{"compound": "La4Pt2Pd6Al7Ni", "space_group": "Amm2", "system": "middle pair", "method": "r2SCAN", "shortest distance between the two Ni atoms [Å]": 4.339}
{"compound": "Cu4Al7NiO16", "space_group": "Cmm2", "system": "close pair", "method": "r2SCAN", "remark": "doubtful", "shortest distance between the two Ni atoms [Å]": 2.933}